DFT results

Crystal & Space group & Functional & Volume [Å3/atom] \\
\hline
InGaAlN3 & P3m1 & r2SCAN & 12 \\